InGaAsP (space group Cc) by SCAN+rVV10 => formation enthalpy -0.35 eV/atom
V4Ga2CN (space group P-3m1) by GGA-PBEsol (remark: without LO-TO splitting) => maximum zone-center phonon frequency (no LO-TO splitting) 726 cm^-1
Sn2PtSSe5 (space group P3m1), at 6 GPa by r²SCAN+rVV10 (remark: without LO-TO splitting) => maximum zone-center phonon frequency (no LO-TO splitting) 320 cm^-1
Nb2Ge (space group P-62m) by PET-OMAD-S (machine-learned potential) => lowest zone-centre optic mode frequency (negative when imaginary) 28.64 cm^-1
BaW2Se6 (space group C2/m) by HISS+SOC => calculated VBM–CBM gap 1.25 eV
Mo2Si (space group I4/mcm), +5.4% shear strain between [100] and [001] by WC => density of states within about 0.2 eV of the Fermi energy 0.804 states/eV per atom
SrPb2S3 (space group P-3m1) by PET-MAD-S 1.6 (machine-learned potential) => elastic stiffness c44 43.27 GPa, Poisson's ratio from the Hill-averaged bulk and shear moduli 0.264, polycrystalline longitudinal elastic wave velocity vl 3.939 km/s, aggregate shear-wave velocity VS 2.232 km/s, Debye temperature from elastic constants 245.8 K
NaAgGa2S4 (space group I-42m) by GGA-PBEsol (remark: doubtful) => static k value 8.7
HfTiSn2C4 (space group P3m1), -3% biaxial strain in the (11-20) plane, other dimensions held by GW (G0W0 from r²SCAN) => calculated VBM–CBM gap 1.78 eV
TlAsF4 (space group C2) by r²SCAN => electron band mass 1.29 m₀
Pb5S2Se2Te (space group R3m), -2% uniaxial strain along [0001] by HSE06 => a 4.382 Å, cell parameter along the c axis 52.28 Å, mass density 7.941 g cm⁻³, average nearest-neighbor distance ⟨dNN⟩ 3.049 Å, smallest first-neighbour distance of tellurium 3.206 Å, d_max from Te to its first coordination shell 3.209 Å
Sc3GaAl2N6 (space group P3m1) by r²SCAN => electron band mass 1.14 m₀